Computed values

4H-PbI2 (space group P63mc) was studied in PBEsol, with HSE06's band energies, where its momentum relaxation time of electrons equals 8 fs, its electron mobility from full matrix elements, along the best axis equals 46 cm²/(V s), its electrons' density-of-states mass on HSE06's bands equals 0.53 mₑ, its size of the Seebeck coefficient with 10¹⁸ electrons per cm³, by that model equals 410 μV/K, its weighted electron mobility, the mobility times the density-of-states mass to the power 3/2 equals 14 cm²/(V s) and its electron mobility along c, where the crystal is tetragonal, trigonal or hexagonal equals 14 cm²/(V s).